SnGe$_5$Se$_2$Te$_4$ (space group Cm, No. 8), +1% uniaxial strain along [001] by DFT-PBE -> mean electron mass 0.19 m_e